{"formula": "tetragonal RbKLi2Se2", "sg": "P4mm", "xc": "r²SCAN+rVV10", "me* [m_e]": 0.30}